With DFT (r2SCAN), we obtain for FeMnBaAs₂ [I4̄m2] a Curie Weiss temperature of -1340 K.

Calculations on BiTiZr [P4/nmm] with DFT (r2SCAN) yield a Curie Weiss temperature of -63 K.

With r²SCAN+U+rVV10, we obtain for Fe(NO₃)₃·5H₂O [P1̄] a Curie Weiss temperature of -1.4 K.

Calculations on SrRuO4 [I41/amd] with DFT (r2SCAN) yield a Curie Weiss temperature of -87 K.